Computed values

Task: estimate the GAM result for NiSiP₂ (space group P-4m2) (biaxial ε_∥ = +0.5%, (001) plane).
Answer: N(E) within ~0.2 eV of E_F 0.434 states/eV per atom, avg. Fermi velocity v_F 4.618 10⁵ m/s, strain energy 0.371 meV atom⁻¹ and average of the two in-plane principal stresses (tension taken as positive) 0.686 GPa

Q: What does vdW-DF2 give for monoclinic barium bismuthate (space group C2/m)?
A: The N(E) within ~0.2 eV of E_F is 0.153 states/eV per atom.

Task: estimate the WC result for titanium carbide (space group P6₃/mmc) (under 2 GPa pressure).
Answer: N(E) within ~0.2 eV of E_F 0.258 states/eV per atom and avg. Fermi velocity v_F 4.327 10⁵ m/s

Q: What does MS-PBEl give for Ba₃IrO₅ (space group Immm)?
A: The N(E) within ~0.2 eV of E_F is 0.283 states/eV per atom.

Task: estimate the DFT-PBEsol result for TaTi₂S₂Se₄ (space group Cm) (in the TaSn₂S₂Se₄ lattice).
Answer: N(E) within ~0.2 eV of E_F 0.695 states/eV per atom, spin polarization near E_F 62.77 % and largest local spin magnetic moment μ_spin 0.421 Bohr magnetons

Task: estimate the DFT (LDA) result for TaNbPdTe₆ (space group Cm).
Answer: N(E) within ~0.2 eV of E_F 0.304 states/eV per atom

Task: estimate the r²SCAN-L result for InGa₃NSb₃ (space group P3m1).
Answer: N(E) within ~0.2 eV of E_F 0.222 states/eV per atom

Task: estimate the HSEsol+SOC result for CaPt₂As (space group I-42d) (in the BaPt₂As lattice).
Answer: N(E) within ~0.2 eV of E_F 0.271 states/eV per atom

Task: estimate the HSEsol result for TiMoCo₅Pt (space group Pmm2).
Answer: N(E) within ~0.2 eV of E_F 0.503 states/eV per atom

Task: estimate the DFT-PBEsol result for Hf₃VCo₄ (space group P4/mmm) (biaxial ε_∥ = +2%, (001) plane).
Answer: N(E) within ~0.2 eV of E_F 1.096 states/eV per atom, spin polarization near E_F 10.70 %, largest local spin magnetic moment μ_spin 0.916 Bohr magnetons, strain energy 8.353 meV atom⁻¹ and average of the two in-plane principal stresses (tension taken as positive) 4.627 GPa

Task: estimate the HSEsol result for CoCuAs (space group F-43m) (remark: doubtful: a missing or small moment may come from starting with too little spin, or none).
Answer: N(E) within ~0.2 eV of E_F 0.595 states/eV per atom and avg. Fermi velocity v_F 6.765 10⁵ m/s

Q: What does DFT (r2SCAN) give for CuInSn (space group R-3m)?
A: The N(E) within ~0.2 eV of E_F is 0.399 states/eV per atom.